DFT results

Calculations on F$_{O}$-F$_{O}$ in HfO$_2$ (space group Pca2$_1$) (charge +1, spin 1/2, on the O site with 3 Hf at a mean 2.10 Å and the O site with 3 Hf at a mean 2.10 Å, about C1 symmetry, nucleus: Hf with 7 O at 2.05 to 2.23 Å, 3.34 Å from the atom with the most spin) with PBEsol on HSE06 geometries (remark: hardly checked against measurements for such a metal; this charge is never the stable one; the electron may be partly the host's own; the orbital term is left out, and may be large; the isotropic part lacks core polarization) yield a Hf-177 isotropic HFCC of 35.2 MHz and an axial part (A∥ − A$_{iso}$)/2 of the ¹⁷⁷Hf hyperfine tensor of -1.09 MHz.